Simulation summary

| compound | system | method | remark | lattice thermal conductivity (LTC) with 1 × 10^21 defects/cm^3 at room temperature [W/mK] |
|---|---|---|---|---|
| β-carborundum | Hf_{Si}, neutral | HSE06 (partly with r2SCAN force constants) + T-matrix and Boltzmann transport | the same calculation in r2SCAN missed its lab check; rough, as it's largely extrapolated to long waves; from a small supercell, whose images affect the defect strongly | 47.8 |